Simulation summary

Al3 Zr1 (C2/m), W-for-Zr substitution, substitution level 1/8 by AM05 (remark: doubtful: it includes the strain energy of another functional's geometry) → energy of substitution 2.23 eV